Calculated properties

Compound & Symmetry & System & Functional & Result \\
\hline
L12 Au$_{3}$Ag & #221 & ε$_{biax}$ = +1.5% in the (001) plane, all other strains zero & PBE+SOC & density of states within about 0.2 eV of the Fermi level 0.284 states/eV per atom; mean Fermi velocity 9.265 10⁵ m/s; energy relative to the unstrained cell 6.648 meV/atom; mean in-plane stress, positive in tension 3.784 GPa \\
Mo$_{3}$TaCN & #8 & ε$_{biax}$ = +2.25% in the (001) plane, all other strains zero & r2SCAN & mean distance to the nearest neighbour 2.132 Å; shortest distance from C to its first shell of neighbours 2.135 Å; longest distance from C to its first shell of neighbours 2.194 Å \\